With binary-encounter-Bethe (BEB) theory on Hartree-Fock orbitals with an ωB97M-V threshold, we obtain for gaseous GeMe3(OiPr) (name: isopropoxytrimethylgermane) (remark: not checked against measurements) a peak total electron-impact ionisation cross-section of 21.3 Å² and an E(σ_max) for electron-impact ionization of 76 eV.

With RPBE, we obtain for Ti at the coincidence interface of Rh(111) with Ta-terminated WC-type TaN(0001) (one solute atom per 1.00 nm², matched at 16:13 surface cells, rotated by 13.9°, TaN strained by 1.5% and 1.5%) (remark: not checked against measurements; an idealized interface, with no sites tried inside the TaN) a solute binding energy at the most stable site relative to a substitutional site in bulk Rh, negative if bound of 0.15 eV.

With r2SCAN, we obtain for Si-site Pb (PbSi) in β-silicon nitride [P6_3/m] (charge 0, atom: N with 3 Si at 1.76 Å, 2.9 Å from the defect) a ground-state partial charge on nitrogen from Bader analysis of -2.31 e and a defect-induced change in the Bader charge on nitrogen of 0.00 e.

Calculations on the reaction CH2CHCHCH2* + O* → CH2CHCCH2* + OH* on Ru(10-15) with harmonic transition-state theory on r2SCAN+rVV10//rev-vdW-DF2 (remark: the same calculation in rev-vdW-DF2 missed its lab check on barriers) yield a log10 of the forward rate constant in s⁻¹ at 200 °C, per site at unit coverages of -7.6, a log10 of the forward rate constant in s⁻¹ at 300 °C, per site at unit coverages of -4.0, a log10 of the forward rate constant in s⁻¹ at 400 °C, per site at unit coverages of -1.5 and a lg(k_rev/s⁻¹) at 300 °C, site-normalised, unit coverages of 1.2.

Calculations on Co on Ga's site in ZnInGaO4 [R3m] (in the growth that favours it most, with chemical potentials relative to the elements of -2 eV for Co and -3.76 eV for Ga) with r2SCAN with HSE06 band edges (remark: not checked against measurements) yield an E_f(q = +1, EF = E_VBM) of -0.32 eV, an E_f(q = 0, EF = E_VBM) of 0.85 eV, an E_f(q = -1, EF = E_VBM) of 3.33 eV and a formation energy (EF = Eg/2) of 0.85 eV.

Calculations on a free pair of neutral krypton and ruthenium atoms (lowest state found, head-on (180° c.m. scattering), c.m. energies) with scalar-relativistic MP2 (remark: not checked against measurements; less sure, as one determinant describes the pair poorly) yield an apsis of the collision at 1 eV of 2.191 angstrom.

With r2SCAN+rVV10, we obtain for lanthanum-doped Hf0.5Zr0.5O2, monoclinic P21/c polymorph, 6.25% cation-site substitution, 1.56% of O sites vacant as compensation (on a (111) polar-phase template at +2% epitaxial strain, in its own energetically favored orientation, one Hf15Zr15La2O63 quasirandom configuration) (remark: not checked against measurements) a total energy relative to the ferroelectric orthorhombic (Pca2_1) film of -2.5 meV per formula unit.

Calculations on Ag_2 cluster on the clean distorted cubic TaN(100) surface (lowest-energy geometry found, no chemical reaction with the support) with RPBE (remark: the same calculation in r2SCAN+rVV10 missed its lab check; a soft, vacancy-free slab, unlike the real crystal) yield a per-atom dissociation energy of the supported cluster into isolated adatoms of 0.10 eV, a detachment energy of one atom to an isolated adatom of 0.20 eV, an energy per atom relative to the bulk metal of 0.60 eV and a per-atom atomisation energy of the adsorbed cluster into gas-phase atoms, leaving the clean slab of 1.42 eV.

With PBEsol, we obtain for rhodium cluster containing 5 atoms, supported on molybdenum(110) (lowest-energy geometry found, no chemical reaction with the support) (remark: the same calculation in r2SCAN+rVV10 missed its lab check) a per-atom dissociation energy of the supported cluster into isolated adatoms of 0.21 eV, a detachment energy of one atom to an isolated adatom of 0.33 eV, an energy per atom relative to the bulk metal of -0.32 eV, a per-atom atomisation energy of the adsorbed cluster into gas-phase atoms, leaving the clean slab of 6.99 eV and a reaction energy for dissociation into adsorbed fragments of 3 and 2 atoms of 0.52 eV.

With r2SCAN + T-matrix and Boltzmann transport, we obtain for Al-site Be (BeAl) in alpha-aluminium oxide (charge state +3, off-center Be, free-carrier scattering neglected, defect concentration 1×10²⁰ cm⁻³) (remark: this method missed its lab check on dopants that give free carriers; the defect's scattering is probably a little low) a ⟨τph-def⁻¹⟩ at 2 THz (IFC perturbation only) of 1.6 ns⁻¹, a ⟨τph-def⁻¹⟩ at 3 THz (IFC perturbation only) of 9.3 ns⁻¹, a ⟨τph-def⁻¹⟩ at 4 THz (IFC perturbation only) of 51 ns⁻¹, a ⟨τph-def⁻¹⟩ at 6 THz (IFC perturbation only) of 160 ns⁻¹, a ⟨τph-def⁻¹⟩ at 8 THz (IFC perturbation only) of 220 ns⁻¹ and a ⟨τph-def⁻¹⟩ at 12 THz (IFC perturbation only) of 230 ns⁻¹.

Calculations on the decomposition of chemisorbed or physisorbed AlHCl to surface-bound AlCl and H on Al/Co-terminated CoAl(110) with harmonic transition-state theory on rev-vdW-DF2 (remark: this method missed its lab check on barriers) yield a lg(k_rev/s⁻¹) at 300 °C, site-normalised, unit coverages of 11.6.

With HSE06-D3(BJ)//r2SCAN+rVV10, we obtain for the reaction O-[C3H9Si]* + Hf(NMe2)4 → O-Hf(NMe2)3* + [C3H9Si]NMe2 (Hf(NMe2)4 = tetrakis(dimethylamido)hafnium) at a full inhibitor layer of (diethylamino)trimethylsilane (bound by SiMe3(NEt2) + H* → SiC3H9* + C4H11N; 2.5 per nm²) on amorphous HfO2 with 6.7 OH/nm² (1.19 nm² supercell) (remark: not checked against measurements; one patch of a glass that a learned potential made; other bonds change too) a reaction energy from the separated reactants to the adsorbed products of -0.30 eV and a net reaction energy with reactants and products at infinite separation of -0.20 eV.

Calculations on a free-standing (101) film of 8 cation layers cut from polar orthorhombic (Pca21) ZrO2 (polar axis c, with 1 × (OH⁻ added on the positive face and H⁺ added on the negative face) per 37 Å² cell) with r2SCAN+rVV10 (remark: not checked against measurements) yield an effective coordination number (ECN) in cation layer 1, counting from the positively polarised face of 5.2, an effective coordination number (ECN) in cation layer 2, counting from the positively polarised face of 6.7, an effective coordination number (ECN) in cation layer 3, counting from the positively polarised face of 6.8, an effective coordination number (ECN) in cation layer 4, counting from the positively polarised face of 6.7, an effective coordination number (ECN) in cation layer 5, counting from the positively polarised face of 6.7 and an effective coordination number (ECN) in cation layer 6, counting from the positively polarised face of 6.8.

Calculations on polar orthorhombic (Pca21) ZrO2 with Gd on 6.25% of the cation sites and compensating vacancies on 1.56% of the O sites ((001) film at +1% biaxial strain, one quasi-random Zr30Gd2O63 cell, uniform polarization reversal through the tetragonal structure) with r2SCAN+rVV10 yield a mean anion shift relative to the cation sublattice of 0.506 angstrom and an anion effective charge Z_eff averaged over its displacement of -1.95 e.

Calculations on aqueous-phase [Mn(H2O)6]3+ (octahedrally coordinated, four unpaired electrons, S = 2) with ωB97M-V/SMD//B3LYP-D4 with 12 explicit outer waters yield an average total IAO charge on the outer-sphere water molecules of 1.02 e.

With HSE06 ΔSCF on r2SCAN+rVV10 geometries, we obtain for a Ga atom (in C2H6Ga; bonded to 2 C, and to 2 O of the surface) of the adsorbed product of the step O-H* + GaMe3 → O-GaMe2* + CH4 on hydroxylated wurtzite ZnO(0001) with a bridging OH density of 5.6 × 10¹⁴ cm⁻² (coverage 0.92 × 10¹⁴ cm⁻²) (remark: not checked against measurements; the slab has an unscreened polarization field; the product may have lower forms) a Ga 2p3/2 binding energy minus that of Ga bonded to 3 C in gaseous trimethylgallium of -3.44 eV.

With PBE0-D3(BJ)/SMD//B3LYP-D4, we obtain for Si–O bond cleavage in Si(OH)3-OSiH3 (SiO2 cluster model) by OH⁻ and N(CH3)4⁺ in aqueous solution (microsolvated by 3 additional H2O, c(preassociated etchant) = 1 mol/L, associative path) (remark: this method missed its lab check) a free energy of activation ΔG_act (25 °C, max. rise from reactants or any prior minimum) of 59.3 kJ/mol and a log10 of the Eyring rate constant per bond (s⁻¹) at 25 °C and 1 M preassociated etchant of 2.4.

With CCSD(T)//ωB97X-D3(BJ), we obtain for gaseous PH2I (name: iodophosphine) an IP_vert of 9.34 eV.

Calculations on the decomposition of chemisorbed or physisorbed CH3CCHC(CH3)O to surface-bound CH3CCHCCH3 and O on Al/Ir-terminated IrAl(110) with rev-vdW-DF2 yield a d(C–O) at the transition state for the bond being cleaved of 1.75 angstrom, a magnitude of the TS imaginary frequency with the slab atoms held fixed of 351 cm^-1, a q_ads(TS), net Bader charge of -1.30 e and a ZPE correction to Ea,fwd of -0.04 eV.

With scalar-relativistic CCSD(T), we obtain for a free pair of neutral chlorine and calcium atoms (lowest electronic state obtained, classical binary collision, repulsive part of the potential only, energy in the centre-of-mass frame) (remark: not checked against measurements) a momentum transfer cross-section σmt at a collision energy of 100 eV of 3.54 Å² and a momentum transfer cross-section σmt at a collision energy of 300 eV of 2.02 Å².

Calculations on a vacancy of O next to interstitial H in alpha-quartz SiO2 [P3221] (charge -1, C1 symmetry, local vibrational mode: the 2nd highest of 2, in a phonon gap) with r2SCAN (remark: its lab check passed, but had no case like this) yield a harmonic wavenumber of 990 cm^-1 and a harmonic frequency with ¹⁸O substituted for ¹⁶O at a nearby O site of 970 cm^-1.

With r2SCAN + SOC, we obtain for K2Cu5Te5 [Cmcm] (r2SCAN structure, axes a < b < c) (remark: without dispersion, so weakly bound layers or chains may lie too far apart) a ballistic conductance per unit area across the (111) plane of 0.262 ×10¹⁵ S/m².

With transition-state theory on rev-vdW-DF2//r2SCAN+rVV10, we obtain for MoCl5 adsorbed on a full inhibitor layer of trimethoxy(propyl)silane (bound by Si(nPr)(OMe)3 → SiC5H13O2* + CH2O* + ½ H2; 2.0 per nm²) on bare W(110) (1.48 nm² cell) (remark: not checked against measurements; the reference layer relaxed to a lower form; with estimated vibrations) an Arrhenius activation energy Ea,des for desorption of the intact molecule, T = 400 °C of 2.29 eV, a base-10 logarithm of the rate constant for desorption of the intact molecule in s⁻¹ at 250 °C of -3.5, a base-10 logarithm of the rate constant for desorption of the intact molecule in s⁻¹ at 400 °C of 1.5 and a base-10 logarithm of the rate constant for desorption of the intact molecule in s⁻¹ at 550 °C of 4.6.

With optB88-vdW//rev-vdW-DF2, we obtain for the reaction TiCpCl* → Ti(Cp)* + Cl* on Si-terminated C49-TiSi2(021) (axes a < c < b) (remark: this method puts whole depositions too far uphill; the surface itself rearranges) a reaction energy with each species adsorbed separately of -0.16 eV.

With r2SCAN, we obtain for an O atom (bonded to 3 Ga; 3.17 Å from the defect) at an O vacancy holding two H (charge +2; as one H on metal and a hydroxyl; the missing O was bonded to 3 Ga; nearest metals Ga at 1.8 Å, Ga at 1.9 Å, Ga at 2.2 Å, Ga at 2.8 Å and Ga at 2.9 Å) in Ga2O3 in the amorphous state (remark: not checked against measurements; a learned potential made the glass; without the cell's charged background, about 0.2 eV higher per unit of positive charge; with the core hole its sign may differ) an initial-state O 1s core-level binding energy shift relative to the O average in the defect-free film of 0.56 eV and an initial-state O 1s core-level shift (CLS) from the same atom's binding energy in the pristine structure of 0.16 eV.

Calculations on the gas-phase dissociation InMe2(SiCl3)⁻ → InMe2 + SiCl3⁻ with ωB97M-V//ωB97X-D3(BJ) (remark: not checked against measurements) yield a dissociation energy D_0 of 1.14 eV.

Calculations on gaseous Mo(CO)(N2) (name: carbonyl(dinitrogen)molybdenum) with ωB97M-V//ωB97X-D3(BJ) (remark: a ground state's spin is unsure) yield an IP_vert of 6.41 eV.

Calculations on Cl at the coherent interface of Rh(111) with Ru(0001) (one solute atom per 0.75 nm², matched at 1:1 surface cells, rotated by 0°, Ru strained by -0.6% and -0.6%) with PBEsol (remark: not checked against measurements; an idealized interface, with no sites tried inside the Ru) yield a solute binding energy at the most stable site relative to a substitutional site in bulk Rh, negative if bound of -0.12 eV.

Calculations on Pca2₁ ZrO2:N (3.12% anion-site substitution, 1.56% of O sites vacant for charge compensation) ((111) film, ε_biaxial = 0%, Zr32O61N2 per cell) with PBEsol (remark: not checked against measurements) yield a computed energy band gap (counting any defect levels) of 3.30 eV.

With CCSD(T)//ωB97X-D3(BJ), we obtain for the gas-phase dissociative electron attachment e⁻ + MoMeCl3 → MoCl3 + CH3⁻ (remark: not checked against measurements) an Eth (thermochemical, 0 K) of 2.19 eV.

With r2SCAN, we obtain for N at the coincidence interface of Rh(111) with bcc Ta(110) (one solute atom per 0.75 nm², matched at 6:5 surface cells, rotated by 19.5°, Ta strained by -0.4% and -2.4%) (remark: this method missed its lab check; an idealized interface, with no sites tried inside the Ta; the host has moments that may be an artifact; the conductor would break within itself first) a solute-induced change in the work of separation per solute atom in the Rice-Wang model, solute on the Ta side after fracture (negative = embrittling) of -1.33 eV and a change in work of separation per area for cleavage that leaves the solute on tantalum of -0.28 J m⁻².

With r2SCAN+rVV10, we obtain for single Cu atom on a freestanding hexagonal-phase SiO2 bilayer, pristine (relaxed adsorption geometry) (remark: this method missed its lab check) an atom-to-midplane distance of the sheet of 3.80 angstrom.